Calculated properties

Crystal & Case & Functional & Remark & Difference in vacuum energy level, positively poled face minus negatively poled face [eV] \\
\hline
a free-standing (011) film of 8 cation layers cut from polar orthorhombic (Pca21) ZrO2 & polar axis c, with 3 HCl taken up on each face per 38 Å² cell & r2SCAN+rVV10 & not checked against measurements; it may have no barrier to the lower form; sensitive to the arrangement of H; only metastable & -0.36 \\
polar o-phase (Pca21) HfO2 (011) film with 12 layers of metal ions and vacuum on both sides & polar axis along c, clean surfaces & LDA on r2SCAN+rVV10 geometries & not checked against measurements; it may have no barrier to the lower form; only metastable & -3.16 \\